DFT results

| Crystal | Space group | Case | Method | Result |
|---|---|---|---|---|
| diamond cubic Si | Fd-3m | Al on Si's site next to Se on Si's site | DFT (r2SCAN) | lowest energy found relative to the nearest pair (charge +1, 3.85 Å apart) 0.85 eV; lowest energy found relative to the nearest pair (charge +1, 4.52 Å apart) 0.94 eV; lowest energy found relative to the nearest pair (charge +1, 5.45 Å apart) 1.02 eV |
| w-AlN | - | (Ca_Al–Ca_Al) defect complex | DFT (r2SCAN) | lowest energy found relative to the nearest pair (charge -2, 4.37 Å apart) -0.34 eV |
| monoclinic HfO2 | P21/c | Lu on Hf's site next to W on Hf's site | DFT (r2SCAN) | lowest energy found relative to the nearest pair (charge +1, 4.54 Å apart) 0.26 eV |
| ZB AsGa | - | (Mg_Ga–Be_Ga) defect complex | DFT (r2SCAN) | lowest energy found relative to the nearest pair (charge -2, 5.67 Å apart) -0.07 eV |
| CuAu-I ordered InGaAs2 | P-4m2 | C on As's site next to Sn on In's site, an ordered alloy | DFT (r2SCAN) | lowest energy found relative to the nearest pair (charge 0, 4.8 Å apart) 0.05 eV; lowest energy found relative to the nearest pair (charge 0, 4.91 Å apart) 0.04 eV |
| monoclinic O₂Zr | - | (Sc_Zr–Al_Zr) defect complex | DFT (r2SCAN) | lowest energy found relative to the nearest pair (charge -2, 4.56 Å apart) 0.03 eV |